Cu3TaSe2S2 (Cmm2) / DFT-PBEsol / mean atomic volume 20.9 A^3/atom